Simulation summary

Compound & Space group & Theory & Remark & Ti2WSi2–Zr2WSi2 mixing energy (P4/mbm endmembers as reference) [meV per atom] \\
\hline
orthorhombic ZrTiWSi2 & Cmmm, orthorhombic & LDA (VWN) & doubtful: it includes the strain energy of another functional's geometry & 26.93 \\